Calculated properties

monoclinic ZrO2 (P21/c), Al on Zr's site next to Ta on Zr's site, charge +1, spin 1/2, about C1 symmetry, nucleus: Zr with 7 O at 2.04 to 2.31 Å, 2.31 Å from the atom with the most spin
functional: DD-PBE0 on HSE06 geometries
remark: a lower, rearranged state exists
e²qQ/h (⁹¹Zr): -36.8 MHz
spin-up minus spin-down electron count in the atom's Voronoi cell: -0.012 electrons

ordered Hf₀.₅Zr₀.₅O₂ (#7), yttrium-fluorine pair (Y(Hf)–F(O)), polar orthorhombic phase, Hf and Zr in alternate (001) planes, charge -1, spin 1/2, on the O site with 1 Hf and 2 Zr at a mean 2.11 Å, about C1 symmetry, nucleus: Zr with 6 O at 2.11 to 2.39 Å and 1 F at 2.18 Å, with the most spin
functional: DD-PBE0 on HSE06 geometries
remark: not checked against measurements; this charge is never the stable one
e²qQ/h (⁹¹Zr): 22.4 MHz